DFT (PBEsol) gives a single Ir adatom on the Al(110) surface (remark: the same calculation in r2SCAN+rVV10 missed its lab check on barriers; the adatom is metastable, as it's lower once it enters or rearranges the surface) a hopping diffusion barrier in the second easiest direction of 2.114 eV and a barrier for exchange with a surface atom of 0.424 eV.